Computed values

## antipolar orthorhombic Pbca HfO2 with a silicon cation fraction of 6.25%, lattice-matched to the polar phase's (001) plane under -1% biaxial strain, own minimum-energy orientation, cation disorder from a single Hf30Si2O64 SQS
DFT (LDA) results
remark: not checked against measurements
energy relative to the polar Pca21 film: 3.8 meV per formula unit

## antipolar orthorhombic Pbca ZrO2 with a silicon cation fraction of 6.25%, lattice-matched to the polar phase's (111) plane under +1% biaxial strain, own minimum-energy orientation, cation disorder from a single Zr30Si2O64 SQS
r2SCAN+rVV10 results
remark: not checked against measurements; the polar phase is strongly distorted
energy relative to the polar Pca21 film: 38.8 meV per formula unit

## Hf0.5Zr0.5O2:Sc (Pca2₁, 6.25% cation-site substitution, 1.56% of O sites vacant for charge balance), lattice-matched to the polar phase's (111) plane under +1% biaxial strain, own minimum-energy orientation, cation disorder from a single Hf15Zr15Sc2O63 SQS
r2SCAN+rVV10 results
remark: not checked against measurements
energy relative to the polar Pca21 film: 0.0 meV per formula unit

## Hf0.5Zr0.5O2 in the tetragonal P42/nmc structure with Ca replacing 3.12% of the cations, charge-balanced by vacancies on 1.56% of the O sites, lattice-matched to the polar phase's (001) plane under -2% biaxial strain, own minimum-energy orientation, cation disorder from a single Zr16Hf15CaO63 SQS
r2SCAN+rVV10 results
remark: this method missed its lab check
energy relative to the polar Pca21 film: 29.0 meV per formula unit

## antipolar Pbca phase of ZrO2 with Mg substituted on 3.12% of the cation sites and 1.56% of the O sites vacant for charge compensation, lattice-matched to the polar phase's (111) plane under -3% biaxial strain, own minimum-energy orientation, cation disorder from a single Zr31MgO63 SQS
DFT-PBEsol results
remark: not checked against measurements
energy relative to the polar Pca21 film: -17.9 meV per formula unit

## antipolar orthorhombic (Pbca) HfO2 with Ce on 6.25% of the cation sites, clamped to the polar phase's (111) plane at +1% biaxial strain, in its own lowest orientation, one quasi-random Hf30Ce2O64 cell
DFT (LDA) results
remark: not checked against measurements
energy relative to the polar Pca21 film: -12.3 meV per formula unit

## ZrO2:Ca (Pca2₁, 3.12% cation-site substitution, 1.56% of O sites vacant for charge balance), lattice-matched to the polar phase's (001) plane under -3% biaxial strain, own minimum-energy orientation, cation disorder from a single Zr31CaO63 SQS
DFT (LDA) results
remark: not checked against measurements
energy relative to the polar Pca21 film: -61.5 meV per formula unit

## Ca-doped m-HfO2 (P21/c), 3.12 cat% Ca, with 1.56% compensating O vacancies, lattice-matched to the polar phase's (111) plane under -1% biaxial strain, own minimum-energy orientation, cation disorder from a single Hf31CaO63 SQS
HSE06 on r2SCAN+rVV10 geometries results
remark: not checked against measurements; the monoclinic phase is strongly distorted
energy relative to the polar Pca21 film: 0.3 meV per formula unit

## antipolar Pbca phase of Hf0.5Zr0.5O2 with Y substituted on 6.25% of the cation sites and 1.56% of the O sites vacant for charge compensation, lattice-matched to the polar phase's (111) plane under -3% biaxial strain, own minimum-energy orientation, cation disorder from a single Hf15Zr15Y2O63 SQS
DFT-PBEsol results
remark: not checked against measurements
energy relative to the polar Pca21 film: -9.5 meV per formula unit

## tetragonal (P42/nmc) Hf0.5Zr0.5O2 with Gd on 6.25% of the cation sites and compensating vacancies on 1.56% of the O sites, clamped to the polar phase's (001) plane at -3% biaxial strain, in its own lowest orientation, one quasi-random Hf15Zr15Gd2O63 cell
DFT (LDA) results
remark: the same calculation in r2SCAN+rVV10 missed its lab check
energy relative to the polar Pca21 film: -32.4 meV per formula unit

## Ga-doped m-Hf0.5Zr0.5O2 (P21/c), 6.25 cat% Ga, with 1.56% compensating O vacancies, lattice-matched to the polar phase's (111) plane under -1% biaxial strain, own minimum-energy orientation, cation disorder from a single Hf15Zr15Ga2O63 SQS
HSE06 on r2SCAN+rVV10 geometries results
remark: not checked against measurements; the monoclinic phase is strongly distorted
energy relative to the polar Pca21 film: -20.9 meV per formula unit

## antipolar Pbca phase of HfO2 with Sr substituted on 3.12% of the cation sites and 1.56% of the O sites vacant for charge compensation, lattice-matched to the polar phase's (111) plane under +3% biaxial strain, own minimum-energy orientation, cation disorder from a single Hf31SrO63 SQS
DFT-PBEsol results
remark: not checked against measurements
energy relative to the polar Pca21 film: -2.3 meV per formula unit

## antipolar o-phase of Hf0.5Zr0.5O2 with space group P 2_1/b 2_1/c 2_1/a (Pbca), lattice-matched to the polar phase's (111) plane under -3% biaxial strain, own minimum-energy orientation, cation disorder from a single Hf16Zr16O64 SQS
DFT-r2SCAN results
remark: not checked against measurements
energy relative to the polar Pca21 film: -22.8 meV per formula unit

## tetragonal HfO2:Ti (P42/nmc, Ti at 6.25% of cations), lattice-matched to the polar phase's (001) plane under -1% biaxial strain, own minimum-energy orientation, cation disorder from a single Hf30Ti2O64 SQS
DFT-r2SCAN results
remark: the same calculation in r2SCAN+rVV10 missed its lab check; the tetragonal cell is distorted, and is tetragonal only on average
energy relative to the polar Pca21 film: 56.8 meV per formula unit

## Mg-doped m-Hf0.5Zr0.5O2 (P21/c), 3.12 cat% Mg, with 1.56% compensating O vacancies, lattice-matched to the polar phase's (111) plane under -1% biaxial strain, own minimum-energy orientation, cation disorder from a single Zr16Hf15MgO63 SQS
HSE06 on r2SCAN+rVV10 geometries results
remark: not checked against measurements; the monoclinic phase is strongly distorted
energy relative to the polar Pca21 film: 1.7 meV per formula unit

## ZrO2:Ba (Pca2₁, 3.12% cation-site substitution, 1.56% of O sites vacant for charge balance), lattice-matched to the polar phase's (001) plane under -1% biaxial strain, own minimum-energy orientation, cation disorder from a single Zr31BaO63 SQS
r2SCAN+rVV10 results
remark: not checked against measurements
energy relative to the polar Pca21 film: 0.0 meV per formula unit